First-principles data

When the reaction Ru(tmm)(CO)* → Ru(tmm)* + CO* on Ru(10-15) (tmm: trimethylenemethane) is calculated with harmonic transition-state theory on rev-vdW-DF2 (remark: this method missed its lab check on barriers), the 200 °C forward rate constant, log10(k/s⁻¹) is 10.4, the 300 °C forward rate constant, log10(k/s⁻¹) is 10.9, the 400 °C forward rate constant, log10(k/s⁻¹) is 11.2 and the log10 of the reverse reaction rate per site in s⁻¹ at unit coverages and 300 °C is 10.4.

We ran harmonic transition-state theory on RPBE//rev-vdW-DF2 on C₂H₂* → 2 CH* on Mo(321) and found that its 200 °C forward rate constant, log10(k/s⁻¹) is -1.5, its 300 °C forward rate constant, log10(k/s⁻¹) is 1.2, its 400 °C forward rate constant, log10(k/s⁻¹) is 3.0, its log10 of the reverse reaction rate per site in s⁻¹ at unit coverages and 300 °C is 2.6 and its log10 of the reactive sticking coefficient at 300 °C is 0.0.